DFT results

Calculations on LiCNS (space group R3m, rhombohedral) with DFT-r2SCAN yield a density of 1.322 g/cm³, a mean distance to the nearest neighbour of 1.476 Å, a lattice constant a of 4.164 Å, a lattice constant c of 16.32 Å and a mean distance from the Li site to its first shell of neighbours of 1.924 Å.